Simulation summary

Formula & Space group & System & lab value & Functional & Calculated electronic band gap [eV] \\
\hline
zinc-blende MgSe & F$\bar{4}$3m & +2.4% (111) biaxial strain & unstrained MgSe (zincblende, F-43m): band gap = 4.0 eV & DD-r2SCANH & 4.25 \\
ZrRhAs & F$\bar{4}$3m & - & - & DFT-HSE06 & 1.72 \\
Ca$_4$Ag$_3$AuP$_4$ & Imm2 & - & - & DFT-HSE06 & 0.41 \\
ordered Hg$_{0.25}$Mg$_{0.5}$Zn$_{0.25}$Se$_{0.25}$Te$_{0.75}$ & Amm2 & - & - & DSH & 1.67 \\